Computed values

compound; system; method; bond length R(Au–OH) [Å]; Au–O_w bond distance [Å]
[Au(OH)2(H2O)2]⁺ cation in water; square planar, singlet; B3LYP-D4/C-PCM with no outer waters; 1.949; 2.087